InGaS2 in Pmn21, (011) surface by r2SCAN+rVV10 -> E_surf 0.64 J m⁻²
rhombohedral Mg4Se3S in #160 by r2SCAN+rVV10 -> phononic thermal conductivity κ_ph parallel to the crystallographic a axis at 300 K from the BTE at the r2SCAN level 18.15 W/(m K), b-axis κ_l at T = 300 K obtained by solving the BTE with the r²SCAN functional 18.15 W/(m K), lattice thermal conductivity along the c axis at 300 K (BTE, r2SCAN) 12.17 W/(m K), thermal-conductivity-weighted median phonon mean free path at 300 K from r2SCAN BTE calculations 72.2 nm, isotope-pure κ_ph at T = 300 K, averaged over directions (BTE, r2SCAN) 17.27 W/(m K), fractional four-phonon contribution to the inverse lifetime of heat-carrying phonons at 300 K from Boltzmann transport theory at the r2SCAN level 14.3 %